{"compound": "BiSnSbO6", "space_group": "P312", "system": "Si dopant on a Sb site", "method": "r²SCAN with HSE06 band edges", "remark": "further charges may be stable", "(-1/0) charge transition level above the VBM [eV]": 0.60, "(-1/0) charge transition level below the CBM [eV]": 2.85}
{"compound": "TlNdS2", "space_group": "R-3m", "system": "interstitial H atom, in the growth that favours it most", "method": "r²SCAN+rVV10 with HSE06 band edges", "formation energy in the +1 charge state with the Fermi level at the valence band maximum [eV]": 0.92, "formation energy in the -1 charge state with the Fermi level at the valence band maximum [eV]": 2.56}
{"compound": "zinc blende Ge0.5Si0.5", "system": "Pt dopant on a Ge site", "method": "r²SCAN with HSE06 band edges", "ZPL energy for hole capture by the -1 charge state [eV]": 0.75, "relaxation energy for hole capture in charge state -1 [eV]": 0.13, "⟨ħω⟩ (h⁺ capture, initial q = -1) [meV]": 34, "lower bound on the electron–phonon coupling strength (Huang–Rhys S) for hole capture at defect charge -1": 3.8, "classical hole capture barrier (q = -1) [eV]": 0.75, "PL band maximum ħω_max for radiative capture of a VBM hole in charge state -1 [eV]": 0.62}
{"compound": "β-gallium oxide", "system": "complex of an interstitial Li atom and a Fe dopant on a Ga site", "method": "hybrid DFT (HSE06)", "remark": "shallow levels aren't counted", "highest stable charge state q_max [e]": 2, "minimum stable defect charge q [e]": 0}